Calculations on CaCl4 (P-1) (on the lattice of SrCl4) with PBEsol (remark: without LO-TO splitting) yield a highest zone-center phonon frequency of 356 cm-1.